formula, space group, system, method, remark, result
otherwise Cl-covered Si(001)-2×1, -, "reaction BCl3(g) → BCl2* + Cl* (dissociative adsorption) at the two atoms of one dimer (bare Si and bare Si), 2.36 nm² cell", transition-state theory on rev-vdW-DF2//r2SCAN+rVV10, r2SCAN+rVV10 missed its lab check on barriers; a barrierless path may exist, log10 of the rate constant (s⁻¹) for reaction from the adsorbed state at 800 °C 11.6
amorphous SiO₂ surface with a free OH density of 1.4 nm⁻², -, "one impact of a neutral 25 eV Ar atom, incident along the normal, on a line that passes 1.52 Å from O 3.6 Å below the top and 1.12 Å from O 6.3 Å below the top, slab at 0 K, at the moment of the greatest force on the projectile", r2SCAN molecular dynamics, "the total energy wasn't well conserved; one trajectory, not a mean; a learned potential made the glass", projectile kinetic energy E_k 1.88 eV
bare amorphous InGaZnO4, -, "etch step *In + *OH + HF(g) → *In-F + H2O(g) (HF turning OH into H2O, with its F going to In; once the site has reacted with 1 HF), 1.16 nm² cell", HSE06-D3(BJ)//r2SCAN+rVV10, not checked against measurements; one patch of a glass that a learned potential made, "reactant adsorption energy before reaction (negative means binding) -0.39 eV; energy of the separated products relative to the separated reactants 0.01 eV; reaction energy from the separated reactants to the adsorbed products, before desorption -0.32 eV; desorption energy of the product molecule 0.33 eV"
Pca2_1 ZrO₂ (101) slab in vacuum (12 cation layers), -, "polar axis: c, cell area: 37 Å², adsorbed H₂O: 3 per face, H⁺ moved from positive to negative face: 1", r2SCAN on r2SCAN+rVV10 geometries, not checked against measurements, "surface energy γ (mean of both faces, relative to the crystal and free H2O at 0 K) -0.15 J m-2; E − E_ref (ref.: bulk monoclinic P21/c with isolated H₂O at 0 K) 21.5 meV per cation; energy of the parent bulk crystal relative to the bulk monoclinic (P21/c) phase 50.0 meV per cation"
a 6-atom Cu cluster on Ag(111), -, "lowest form found, unreacted with the surface", RPBE, the same calculation in r2SCAN+rVV10 missed its lab check, "average adatom–adatom binding energy per atom of the cluster, isolated-adatom reference (positive = attractive) 0.39 eV; single-atom removal energy, referenced to an isolated adatom on the surface 0.54 eV; energy per atom above the bulk-metal reference 0.70 eV; mean adsorption energy per atom relative to free atoms (positive = exothermic) 2.33 eV; fragmentation energy, N → 4 + 2 atoms, both fragments adsorbed 0.89 eV; fragmentation energy, N → 3 + 3 atoms, both fragments adsorbed 0.99 eV"
glassy Si₂N₂O, -, "reaction Si-N + NH3 → Si-NH2 + H-N of one molecule with one Si-N bond, 3-bond average, typical sites", PBE0-D3(BJ) on r2SCAN+rVV10 geometries, the same calculation in r2SCAN+rVV10 missed its lab check on reaction energies; a learned potential made the glass; at some sites the attacked bond doesn't fully break, product-state energy with the free molecule plus empty glass as the zero of energy (negative = more stable) 1.49 eV
HfO₂/SiO₂ bilayer on (110) silicon, -, O atom (bonded to 2 Hf at 1.92 to 1.96 Å with an angle of 112°; 1.6 Å into the amorphous HfO2 from the SiO2/HfO2 interface nearest the channel's lower face) in a stack, PBEsol ΔSCF on HSE06 geometries, atoms' shifts narrowly missed their lab check; one small model of the interface; includes this model's interface dipole, shift in oxygen 1s binding energy from the average for atoms inside the amorphous SiO₂ layer atop the channel -2.01 eV; O 1s initial-state shift with respect to the average binding energy in the interior of the amorphous SiO₂ on top of the channel -0.86 eV; core-hole relaxation part of the O 1s chemical shift with respect to the interior average of the amorphous SiO₂ on the channel's upper surface -1.15 eV
WSi2, I4/mmm, "(213) surface, axes: 3.2 × 3.2 × 7.9 Å", RPBE//rev-vdW-DF2, not checked against measurements, surface energy γ 2.30 J m-2
RuAl, Pm-3m, "under a constant hydrostatic tension of 2 GPa, in shear on (110) along [001], other stresses relaxed, stress and strain counted from the hydrostatic state", r²SCAN, "run without spin, though a magnetic state lies lower at the highest stress", change in volume when sheared to 1.4% strain 0.0 %; change in volume when sheared to 3.5% strain 0.1 %; change in volume when sheared to 7% strain 0.3 %; change in volume when sheared to 10.5% strain 0.7 %; change in volume when sheared to 14% strain 1.3 %; change in volume when sheared to 17.5% strain 1.9 %
CF₃ on fluorinated α-Al₂O₃(0001) with 15.3 bridging F/nm², -, "non-dissociative adsorption, θ = 0.73 nm⁻²", r2SCAN+rVV10, not checked against measurements, adsorption energy E_ads (negative = exothermic) -0.21 eV
ZnTe, F-43m, "slip by 1/6[11-2] on (111), in the glide set, under 3% tensile strain along the plane's normal, counting the work against that constant stress", r²SCAN, -, Burgers vector magnitude of the slip 2.496 angstrom
bare (100)-oriented Si₀.₅Ge₀.₅ surface reconstructed into a p(2×2) pattern of tilted dimers, -, "Ge2H6 adsorbed, supercell area 1.22 nm², p_gas = 10 Pa", transition-state theory on HSE06-D3(BJ)//r2SCAN+rVV10, not checked against measurements; one random arrangement of the alloy, "log10 θ_mol,eq (fractional, non-reactive) at 250 °C -4.0"
Au, Fm3̄m, Mn on Au's site at the intrinsic stacking fault on (111), r²SCAN, -, QTAIM charge of Mn in the site adjacent to the fault plane 1.11 e; shortest interatomic distance from Mn at the site adjacent to the fault plane (closest site) 2.881 angstrom; QTAIM charge of Mn at a site remote from the fault 1.11 e; d_NN(Mn) far from the fault 2.882 angstrom; ΔV_rel at a site remote from the fault plane -1.8 Å^3
gas-phase reaction SiH3(NEt2) → SiH4 + EtN=CHMe, -, -, transition-state theory on PBE0-D3(BJ), not checked against measurements, "common logarithm of the unimolecular rate coefficient in the high-pressure limit (s⁻¹), 200 °C -18.7; common logarithm of the unimolecular rate coefficient in the high-pressure limit (s⁻¹), 300 °C -13.1; common logarithm of the unimolecular rate coefficient in the high-pressure limit (s⁻¹), 400 °C -9.1"
PtSi, Pnma, off-center N on Si's site, GGA-PBEsol, "the crystal distorts easily, so it may depend on the cell; a host atom left its site as it relaxed; may depend on the cell's size", "point-defect relaxation volume from a 192-site supercell calculation 2.7 Å^3; nearest defect atom–Si distance 1.73 angstrom; displacement of the N defect atom from its site center 1.21 angstrom; Q_Bader(N), defect atom -1.79 e"
Ta, Im3̄m, "Ni on Ta's site at the coherent twin boundary on (112), laterally displaced from the ideal structure", PBEsol on r2SCAN geometries, not checked against measurements, segregation energy at the site closest to the fault plane (negative = bound) -0.032 eV